Simulation summary

monoclinic Ag2CuFeO4 [No. 10] by r2SCAN+U -> free path beyond which half of the heat is carried at 300 K by the Boltzmann equation in r2SCAN+U 49.1 nm, share of the heat-carrying phonons' scattering that is by four-phonon collisions at 300 K by the Boltzmann equation in r2SCAN+U 17.6 %
orthorhombic CaSnO3 [No. 62] by r2SCAN meta-GGA -> lattice thermal conductivity in its best direction at 300 K by the Boltzmann equation in r2SCAN 7.06 W/(m K)
CuAlTe2 [I-42d], (112) surface by r2SCAN+rVV10 (remark: may be polar) -> surface energy 0.6 J/m²
Zr2PtSi2 [Immm] by r2SCAN meta-GGA -> net magnetic moment 0.0 μB per atom
cubic ScHf6N8 [No. 225] by phonons alone in r2SCAN, at 300 K -> mean free path of electrons at 300 K in r2SCAN 10.3 nm
orthorhombic SrCuScTe3(201) slab [No. 62] by r2SCAN meta-GGA -> surface energy 0.5 J/m²
cubic TmRh3C [No. 221] by r2SCAN meta-GGA -> bulk modulus 222 GPa
rhombohedral BiFeO3 by r2SCAN+U+rVV10 -> largest longitudinal piezoelectric strain coefficient 65.07 pC/N, largest longitudinal piezoelectric stress coefficient 4.77 C/m², largest transverse coefficient e31,f of a clamped film 5.12 C/m², hydrostatic piezoelectric coefficient 23.5 pC/N, least principal strain coefficient in a field along the polar axis 4.3 pC/N, largest piezoelectric shear coefficient 124.4 pC/N
LuV2O6 [P-1] by HSE06, on the structure from r2SCAN+U -> electronic permittivity 4.88
orthorhombic NaScCl4 [No. 60] by HSE06 hybrid DFT -> theoretical least direct gap 5.45 eV, density 2.20 g/cm³, energy above competing phases 6 meV/atom
CsKTe [P4/nmm] by HSE06+D3 -> volume 44 Å³ per atom
monoclinic Er3ScS6 [No. 11] by r2SCAN+rVV10 -> lattice thermal conductivity along a at 300 K by the Boltzmann equation in r2SCAN 2.94 W/(m K), lattice thermal conductivity along b at 300 K by the Boltzmann equation in r2SCAN 4.79 W/(m K), lattice thermal conductivity along c at 300 K by the Boltzmann equation in r2SCAN 2.77 W/(m K), free path beyond which half of the heat is carried at 300 K by the Boltzmann equation in r2SCAN 42.3 nm, mean lattice thermal conductivity with one isotope of each element at 300 K by the Boltzmann equation in r2SCAN 3.51 W/(m K), share of the heat-carrying phonons' scattering that is by four-phonon collisions at 300 K by the Boltzmann equation in r2SCAN 4.5 %